Crystal; Symmetry; System; Theory; Remark; Result
Ba4Hf3O10; I4/mmm; point defect V_O, on the 4e position, fractional coordinates 0, 0, 0.07; HSE; further charges may be stable; "double donor level (1+/2+) above E_v 3.35 eV; double donor level (1+/2+) below E_c 1.84 eV; donor level (0/1+) above E_v 4.28 eV; donor level (0/1+) below E_c 0.91 eV"
zircon-type LuVO4; -; native vanadium interstitial; r²SCAN with HSE06 band edges; -; "transition level (4+/5+) above E_v 0.70 eV; transition level (4+/5+) below E_c 3.78 eV; transition level (3+/4+) above E_v 1.15 eV; transition level (3+/4+) below E_c 3.33 eV; triple donor level (2+/3+) above E_v 2.10 eV; triple donor level (2+/3+) below E_c 2.38 eV"
Cu2CdGeTe2Se2; Fmm2; point defect N_Te; r²SCAN+rVV10 with HSE06 band edges; -; "acceptor level (1-/0) above E_v 0.03 eV; acceptor level (1-/0) below E_c 0.58 eV"
LiVO2(TeO3); P2_12_12_1; point defect v_O, 4a position with (x, y, z) = (0.18, 0.68, 0.08); r²SCAN with HSE06 band edges; further charges may be stable; "double donor level (1+/2+) above E_v 2.27 eV; double donor level (1+/2+) below E_c 1.75 eV; donor level (0/1+) above E_v 3.48 eV; donor level (0/1+) below E_c 0.54 eV"
Ba2P2TeO9; P-1; point defect V_O, on the 2i (0.47, 0.7, 0.81) site; HSE; -; "double donor level (1+/2+) above E_v 2.73 eV; double donor level (1+/2+) below E_c 2.43 eV; donor level (0/1+) above E_v 2.78 eV; donor level (0/1+) below E_c 2.38 eV"
BaSbO(BO3); Pnma; point defect Te_Sb; HSE; -; "transition level (1-/1+) above E_v 2.86 eV; transition level (1-/1+) below E_c 1.97 eV; transition level (3-/1-) above E_v 2.98 eV; transition level (3-/1-) below E_c 1.86 eV"
ordered Cu2Cd0.5Zn0.5SnS4; P-42m; point defect F_S, 4n site at (0.26, 0.26, 0.14); DD-RSH-CAM; -; "transition level (1-/1+) above E_v 1.13 eV; transition level (1-/1+) below E_c 0.40 eV"
Ba3ZnPtO6; R-3c; interstitial O; HSE; -; "donor level (0/1+) above E_v 0.39 eV; donor level (0/1+) below E_c 3.92 eV; transition level (2-/0) above E_v 2.06 eV; transition level (2-/0) below E_c 2.25 eV"
Sn2(SO4)3; P-1; interstitial H; r²SCAN+rVV10 with HSE06 band edges; further charges may be stable; "transition level (1-/1+) above E_v 2.67 eV; transition level (1-/1+) below E_c 1.95 eV"
ordered Sb2Se0.75S2.25; P-1; point defect Se_Sb, on the 2i (0.36, 0.17, 0.47) site; r²SCAN+rVV10 with HSE06 band edges; -; "transition level (1-/1+) above E_v 0.54 eV; transition level (1-/1+) below E_c 1.14 eV"
RbNaZn2P2; P-3m1; Ba on Rb's site; r²SCAN with HSE06 band edges; further charges may be stable; "donor level (0/1+) above E_v 1.34 eV; donor level (0/1+) below E_c 0.28 eV"
Sr2YAg5S6; C2/m; point defect Zr_Y; HSE; further charges may be stable; "donor level (0/1+) above E_v 1.67 eV; donor level (0/1+) below E_c 0.63 eV"